Crystal, Space group, System, Theory, Remark, Result, measured
trigonal ordered Sc0.5Al0.5N, P3m1, -, DFT-PBEsol, without LO-TO splitting, highest zone-center phonon frequency 662 cm⁻¹, -
trigonal AlB2N3, P3m1, -, PBE+D3(BJ), -, density of states within about 0.4 eV of the Fermi level 0.192 states/eV per atom, -
ZrTi2MoN4, R3m, +1.12% shear strain between [0001] and [1-100], PW91, -, density of states within about 0.2 eV of the Fermi level 0.464 states/eV per atom, -
BiSbSeTe2, -, "2D form, uniaxially strained in-plane by +3.2%, normal to a shortest lattice vector", MACE-MPA-0 (machine-learned potential), -, "energy relative to the unstrained cell 4.754 meV/atom; uniaxial stress, positive in tension 1.483 N/m", -
L11 CuPt, -, "biaxial ε∥ = +0.5%, (0001) plane", DFT-r2SCAN, -, volume 14 Å³ per atom, -
orthorhombic GeHfO8Ti2, Pmm2, "biaxial ε∥ = -2%, (001) plane", DFT-HSE06, -, calculated band gap 4.4 eV, -
trigonal Al2GaNP2, P3m1, at a pressure of 4.5 GPa, PET-OMAD-S+D3(BJ) (machine-learned potential), without LO-TO splitting, highest zone-center phonon frequency 711 cm⁻¹, -
tetragonal strontium zirconium titanium oxide Sr2ZrTiO6, I4/m, -, DFT-PBE, -, energy relative to the Pmm2 structure -21.70 meV/atom, -
AsIIr, -, "2D form, ε_biax = -1.5% in plane", WC, -, density of states within about 0.2 eV of the Fermi level 0.826 states/eV per atom, -
hexagonal ordered Hf0.5Zr0.5, P-6m2, -, PET-OMAD-S (machine-learned potential), without LO-TO splitting, highest zone-center phonon frequency 142 cm⁻¹, -
monoclinic arsenic triselenide, C2/m, -, PBE+D4, -, calculated band gap 0.5 eV, "As2Se3 (amorphous): optical gap 1.76 eV (298 K, Tauc gap)"
wurtzite InP, P63mc, +1.5% uniaxial strain along [0001], Vashishta (force field), -, lowest optical phonon at the zone centre (negative if imaginary) 77.12 cm⁻¹, -
ZnCdCo4O8, F-43m, -, DFT-PBEsol, -, hole mass (harmonic mean over directions) 3.775 m_e, -
rhombohedral CGe4Si4Sn, R3m, at a pressure of 3 GPa, vdW-DF2, -, calculated band gap 0.0 eV, -
cubic H6O4PbZr3, Fm-3m, at a pressure of 12 GPa, DFT-PBEsol, -, volume 10 Å³ per atom, -
CdSnTe2, Cmmm, +3% shear strain between [010] and [001], DFT-PBE, -, mean distance to the nearest neighbour 3.082 Å; shortest distance from Cd to its first shell of neighbours 3.039 Å; longest distance from Cd to its first shell of neighbours 3.125 Å, -